Q: What does r2SCAN meta-GGA give for MnCoRuGa in F-43m?
A: The C_abs/V of a small sphere in water (400–700 nm) is 9.2 μm²/μm³ and the C_abs/V of a small sphere in water (700–1350 nm) is 4.2 μm²/μm³.

Task: estimate the r2SCAN+rVV10 result for MnTeS in P3m1, trigonal.
Answer: C_abs/V of a small sphere in water (400–700 nm) 18 μm²/μm³ and C_abs/V of a small sphere in water (700–1350 nm) 6.9 μm²/μm³

Q: What does r2SCAN+rVV10 give for BaAu₄Bi₂ in I4/mmm, tetragonal?
A: The C_abs/V of a small sphere in water (400–700 nm) is 18 μm²/μm³ and the C_abs/V of a small sphere in water (700–1350 nm) is 5.6 μm²/μm³.

Q: What does r2SCAN meta-GGA give for Mg₆ZnAl₂ in P-62m, hexagonal?
A: The C_abs/V of a small sphere in water (400–700 nm) is 6.0 μm²/μm³ and the C_abs/V of a small sphere in water (700–1350 nm) is 1.8 μm²/μm³.

Q: What does r2SCAN meta-GGA give for AgGa₃Al in Pmma, orthorhombic?
A: The C_abs/V of a small sphere in water (400–700 nm) is 6.6 μm²/μm³ and the C_abs/V of a small sphere in water (700–1350 nm) is 1.8 μm²/μm³.

Task: estimate the r2SCAN meta-GGA result for Zr₂RhGa₃ in Cm, monoclinic.
Answer: C_abs/V of a small sphere in water (400–700 nm) 13 μm²/μm³ and C_abs/V of a small sphere in water (700–1350 nm) 5.5 μm²/μm³

Q: What does r2SCAN meta-GGA give for Mg₅Zr in C2/m, monoclinic?
A: The C_abs/V of a small sphere in water (400–700 nm) is 11 μm²/μm³ and the C_abs/V of a small sphere in water (700–1350 nm) is 3.9 μm²/μm³.

Task: estimate the r2SCAN meta-GGA result for NiRhSi2 in P4mm.
Answer: C_abs/V of a small sphere in water (400–700 nm) 12 μm²/μm³ and C_abs/V of a small sphere in water (700–1350 nm) 5.2 μm²/μm³

Task: estimate the r2SCAN meta-GGA result for Nb₂RhSi₂ in C2/m, monoclinic.
Answer: C_abs/V of a small sphere in water (400–700 nm) 12 μm²/μm³ and C_abs/V of a small sphere in water (700–1350 nm) 4.1 μm²/μm³

Task: estimate the r2SCAN meta-GGA result for Mg₆PdCu₂ in Immm, orthorhombic.
Answer: C_abs/V of a small sphere in water (400–700 nm) 15 μm²/μm³ and C_abs/V of a small sphere in water (700–1350 nm) 2.3 μm²/μm³

Q: What does r2SCAN meta-GGA give for CaNi₅P₂ in Immm, orthorhombic?
A: The C_abs/V of a small sphere in water (400–700 nm) is 23 μm²/μm³ and the C_abs/V of a small sphere in water (700–1350 nm) is 6.3 μm²/μm³.

Task: estimate the r2SCAN meta-GGA result for TiGeSi in Fdd2.
Answer: C_abs/V of a small sphere in water (400–700 nm) 10 μm²/μm³ and C_abs/V of a small sphere in water (700–1350 nm) 5.3 μm²/μm³

Task: estimate the r2SCAN meta-GGA result for V₄AuGeN₂ in P-6m2, hexagonal.
Answer: C_abs/V of a small sphere in water (400–700 nm) 16 μm²/μm³ and C_abs/V of a small sphere in water (700–1350 nm) 3.7 μm²/μm³

Task: estimate the r2SCAN meta-GGA result for Sr₂HfTaO₆ in Fm-3m, cubic.
Answer: C_abs/V of a small sphere in water (400–700 nm) 5.6 μm²/μm³ and C_abs/V of a small sphere in water (700–1350 nm) 39 μm²/μm³

Q: What does r2SCAN meta-GGA give for YCuZn₂ in Cmcm, orthorhombic?
A: The C_abs/V of a small sphere in water (400–700 nm) is 15 μm²/μm³ and the C_abs/V of a small sphere in water (700–1350 nm) is 6.2 μm²/μm³.

Task: estimate the r2SCAN meta-GGA result for HfZrIr₆ in P4/mmm, tetragonal.
Answer: C_abs/V of a small sphere in water (400–700 nm) 10 μm²/μm³ and C_abs/V of a small sphere in water (700–1350 nm) 5.0 μm²/μm³

Q: What does r2SCAN meta-GGA give for SrIrZnSn in R3m, rhombohedral?
A: The C_abs/V of a small sphere in water (400–700 nm) is 27 μm²/μm³ and the C_abs/V of a small sphere in water (700–1350 nm) is 4.8 μm²/μm³.

Q: What does r2SCAN meta-GGA give for Y₆IrSe₅ in C2/m, monoclinic?
A: The C_abs/V of a small sphere in water (400–700 nm) is 14 μm²/μm³ and the C_abs/V of a small sphere in water (700–1350 nm) is 9.8 μm²/μm³.

Task: estimate the r2SCAN meta-GGA result for Hf₃IrN in Cmcm, orthorhombic.
Answer: C_abs/V of a small sphere in water (400–700 nm) 16 μm²/μm³ and C_abs/V of a small sphere in water (700–1350 nm) 4.6 μm²/μm³

Task: estimate the r2SCAN meta-GGA result for HfCu₄Ag in F-43m, cubic.
Answer: C_abs/V of a small sphere in water (400–700 nm) 16 μm²/μm³ and C_abs/V of a small sphere in water (700–1350 nm) 4.0 μm²/μm³

Q: What does r2SCAN meta-GGA give for CaNi4Zn in P-6m2?
A: The C_abs/V of a small sphere in water (400–700 nm) is 20 μm²/μm³ and the C_abs/V of a small sphere in water (700–1350 nm) is 4.3 μm²/μm³.

Task: estimate the r2SCAN meta-GGA result for Gd₂CoSi₂ in C2/m, monoclinic.
Answer: C_abs/V of a small sphere in water (400–700 nm) 14 μm²/μm³ and C_abs/V of a small sphere in water (700–1350 nm) 5.4 μm²/μm³

Task: estimate the r2SCAN meta-GGA result for Hf₂As₂TeS in Imm2, orthorhombic.
Answer: C_abs/V of a small sphere in water (400–700 nm) 11 μm²/μm³ and C_abs/V of a small sphere in water (700–1350 nm) 6.2 μm²/μm³

Q: What does r2SCAN meta-GGA give for Hf₂MoAl₃ in R-3m, rhombohedral?
A: The C_abs/V of a small sphere in water (400–700 nm) is 14 μm²/μm³ and the C_abs/V of a small sphere in water (700–1350 nm) is 5.6 μm²/μm³.